{"compound": "Hf4ZrSc3Si4Ge4", "space_group": "Cm", "method": "DFT (LDA)", "remark": "doubtful: it includes the strain energy of another functional's geometry", "E_f [eV atom⁻¹]": -0.87}
{"compound": "AuAlSe2", "space_group": "Pmn21", "method": "SevenNet-0+D3(BJ) (machine-learned potential)", "remark": "without LO-TO splitting", "top zone-centre optical mode [1/cm]": 359}
{"compound": "ordered Mg0.25Cd0.75S", "space_group": "P21/m", "method": "HSE06@PBE", "calculated minimum direct energy gap [eV]": 1.686}
{"compound": "ordered WSe1.5S0.5", "space_group": "Cm", "method": "MACE-MPA-0+D3(BJ) (machine-learned potential)", "E_f [eV atom⁻¹]": -0.67}